Calculated properties

formula & space group & system & theory & remark & result \\
\hline
Mg2Zn5S7 & R3m & Li substituting for Mg (site 2 of 2), 1 in 6 & PET-OMAD-S+D3(BJ) (machine-learned potential) & - & energy of substitution 1.1 eV \\
rhombohedral Ca-Mg-Cu compound Ca$_{2}$Mg$_{2}$Cu & R$\bar{3}$m & - & BLYP & doubtful: it includes the strain energy of another functional's geometry & ΔH$_{f}$ -0.2 eV atom⁻¹ \\
CaAuAl & Pnma & neutral Au interstitial, 24-atom cell & WC & - & DOS within ~0.4 eV of E$_{F}$ 0.454 states/eV per atom \\
monoclinic barium strontium tin antimonide Ba$_{2}$SrSn$_{2}$Sb$_{4}$ & C2/m & - & PET-OMat-S (machine-learned potential) & - & cell volume per atom 37 Å^3/atom \\